Simulation summary

Task: estimate the DFT (LDA) result for HgSnSe (space group Cmme, #67).
Answer: ΔE_f -0.24 eV atom⁻¹